DFT results

r²SCAN+rVV10 run on hydroxylated monoclinic ZrO2(-111), with 4.5 bridging OH per nm², surface O atom (bonded to 2 H and Zr; donating an H bond to S; 0.5 Å above the adsorbate-free surface's top heavy atom) beside reacted BuSH (split into C4H9S (on Zr) and H (on O)), coverage 0.75 per nm² (remark: other products may be lower) finished: distance from O to its nearest bonded H neighbour = 0.96 Å, O-H bond length (max) = 1.03 Å, r(O-Zr) = 2.27 Å, donated H-bond length (H···S) = 1.97 Å
r²SCAN+rVV10 run on bare amorphous Al2O3, O atom (bonded to 2 H, and to Al of the surface; donating an H bond to O) of intact adsorbed H2O, coverage 0.90 per nm² (remark: one small patch, and a learned potential made the glass; at best metastable, as a reacted form is lower) finished: distance from O to its nearest bonded H neighbour = 0.97 Å, O-H bond length (max) = 0.98 Å, interatomic distance of the O-Al bond (adsorbate to substrate) = 1.99 Å, donated H-bond length (H···O) = 2.08 Å, height above the topmost non-hydrogen atom of the adsorbate-free surface = -0.5 Å
r²SCAN+rVV10 run on bare amorphous InGaZnO4, O atom (bonded to 2 H, and to Zn of the surface; donating an H bond to O) of intact adsorbed H2O, coverage 0.86 per nm² (remark: one small patch, and a learned potential made the glass; at best metastable, as a reacted form is lower) finished: distance from O to its nearest bonded H neighbour = 0.96 Å, O-H bond length (max) = 1.03 Å, interatomic distance of the O-Zn bond (adsorbate to substrate) = 2.03 Å, donated H-bond length (H···O) = 1.56 Å, height above the topmost non-hydrogen atom of the adsorbate-free surface = 0.2 Å
r²SCAN+rVV10 run on hydroxylated monoclinic HfO2(-111) surface (2.3 terminal OH/nm², 2.3 bridging OH/nm²), surface O atom (bonded to 2 H and Hf; donating an H bond to O; 0.1 Å above the adsorbate-free surface's top heavy atom) beside reacted HCl (split into Cl (on Hf) and H (on O)), at a coverage of 0.76/nm² (remark: other products may be lower) finished: distance from O to its nearest bonded H neighbour = 0.96 Å, O-H bond length (max) = 1.00 Å, r(O-Hf) = 2.25 Å, donated H-bond length (H···O) = 1.68 Å
r²SCAN+rVV10 run on hydroxylated (0001) slab of wurtzite ZnO (bridging OH: 5.6 nm⁻²), surface O atom (bonded to 2 H and Zn; donating 2 H bonds to O; 0.6 Å above the adsorbate-free surface's top heavy atom) beside intact adsorbed MoO2Cl2, at a coverage of 0.92/nm² (remark: the slab has an unscreened polarization field; partly dissociated, with a bond stretched by over 18%; a bond of the surface opens) finished: distance from O to its nearest bonded H neighbour = 0.98 Å, O-H bond length (max) = 1.00 Å, r(O-Zn) = 2.04 Å, shortest donated H···O hydrogen-bond length = 1.67 Å
r²SCAN+rVV10 run on α-cristobalite SiO2 (101) with silanol number αOH = 4.9 nm⁻² (single silanols), O atom (in a molecule with no bond to the surface; bonded to 2 H; accepting 2 H bonds from O, donating an H bond to O) of intact adsorbed H2O, at a coverage of 0.61/nm² finished: distance from O to its nearest bonded H neighbour = 0.96 Å, O-H bond length (max) = 0.98 Å, closest H···acceptor contact distance in hydrogen bonds received from O–H groups = 1.80 Å, donated H-bond length (H···O) = 1.80 Å, height above the topmost non-hydrogen atom of the adsorbate-free surface = 1.0 Å
r²SCAN+rVV10 run on OH-terminated GaN(0001) with H2O replacing OH on one in four of the top Ga atoms, surface O atom (bonded to 2 H and Ga; donating 2 H bonds to O; level with the surface's top heavy atom; one of 3 alike) (remark: the slab has an unscreened polarization field; the surface is metastable, as it has a lower form) finished: distance from O to its nearest bonded H neighbour = 1.01 Å, O-H bond length (max) = 1.02 Å, r(O-Ga) = 1.94 Å, shortest donated H···O hydrogen-bond length = 1.66 Å